First-principles data

With r²SCAN+U, we obtain for monoclinic Ba2V3O9 (P2_1) a Δa/a (%) per 1% ΔV/V of 0.77, a per cent change in b-axis length for a unit-cell volume change of 1 per cent of -0.02 and an axial strain εc (%) at a volume strain of 1% of 0.33.
Calculations on electrons in strontianite (SrCO3) (Pnma) with r²SCAN+SOC yield a S (300 K, doping 1e+18 cm⁻³) of -494 μV/K, a S (300 K, doping 1e+19 cm⁻³) of -298 μV/K, a S (300 K, doping 1e+20 cm⁻³) of -123 μV/K and a S (300 K, doping 1e+21 cm⁻³) of -30 μV/K.